Simulation summary

When NaTaN2 in R-3m is calculated with DFT (r2SCAN), the density is 8.10 g/cm³, the energy above competing phases is -166 meV/atom and the cohesive energy is 5.77 eV/atom.
When the ordered K₀.₅Na₂.₅As (001) surface in #71 is calculated with r²SCAN+rVV10 (remark: may be polar), the surface energy is 0.46 J/m².